Within PBEsol, triclinic Sr$_{4}$HfGe$_{3}$O$_{12}$ in P$\bar{1}$ (same cell size and shape as Ca$_{4}$HfGe$_{3}$O$_{12}$) is found to have a static ε$_{r}$ of 19.0.

Within r2SCAN+D3(BJ), LiBSe2 in I-42d (at 1.5 GPa) is found to have a static ε$_{r}$ of 7.7.

Within PBEsol, monoclinic ordered Mg$_{0.25}$Cd$_{0.25}$Zn$_{0.5}$S in Cm (biaxial ε$_{∥}$ = +1.6%, (001) plane) is found to have a static ε$_{r}$ of 8.8.

Within r2SCAN, rhombohedral AlRhF$_{6}$ in R$\bar{3}$ (-3% axial strain in the [1$\bar{1}$00] direction) is found to have a static ε$_{r}$ of 5.1.

Within PBEsol, monoclinic Na$_{4}$H$_{2}$O$_{2}$BrCl in Pm is found to have a static ε$_{r}$ of 7.3.

Within r2SCAN, orthorhombic ordered Rb$_{0.5}$Na$_{0.5}$Mg$_{0.25}$Zn$_{0.75}$P in Fmm2 (remark: doubtful) is found to have a static ε$_{r}$ of 13.9.

monoclinic Na$_{2}$HgGeSSe$_{3}$ in Cm was studied in PBEsol (remark: doubtful), where its static ε$_{r}$ equals 12.9.

rhombohedral LaAlO$_{3}$ (biaxial ε$_{∥}$ = -4.5%, (0001) plane) was studied in r2SCAN+D3(BJ)-ATM, where its static ε$_{r}$ equals 22.7. Measurements on unstrained LaAlO3 (perovskite, R-3c) find a static permittivity of 23 (ceramic, at microwave frequency).